r2SCAN meta-GGA gives an In atom (bonded to 6 O; 3.34 Å from the defect) at interstitial H (charge +1; as a hydroxyl; nearest metals In at 2.5 Å, In at 2.7 Å, Ga at 3.0 Å, In at 3.2 Å and In at 3.3 Å) in amorphous In-Ga-Zn oxide (In:Ga:Zn = 1:4:1) (remark: such values missed their lab check, which had only other elements; a learned potential made the glass; the sign means little, as η is near 1) a ¹¹⁵In NMR quadrupolar coupling parameter C_Q of -137 MHz and an EFG tensor asymmetry of 0.99.
HISS gives amorphous InGaZnO4 (quenching rate = 3 K/ps) with one O atom replaced by F (averaged across sites, E_F at the CBM, relative to half the F2 and half the O2 energies) (remark: a learned potential made the glass; not checked against measurements; some sites trap no further electrons) a formation energy of the defect in the +1 charge state of -0.36 eV.